First-principles data

Task: estimate the binary-encounter-Bethe (BEB) theory on G0W0 levels//ωB97X-D3(BJ) result for gaseous MgCp(NCO) (name: (cyclopentadienyl)(isocyanato)magnesium) (remark: not checked against measurements).
Answer: electron-impact ionization rate coefficient (Maxwellian electrons, kT = 2 eV) 5.3e-16 m³/s, electron-impact ionization rate coefficient (Maxwellian electrons, kT = 3 eV) 4e-15 m³/s, electron-impact ionization rate coefficient (Maxwellian electrons, kT = 5 eV) 2.5e-14 m³/s and electron-impact ionization rate coefficient (Maxwellian electrons, kT = 10 eV) 1.3e-13 m³/s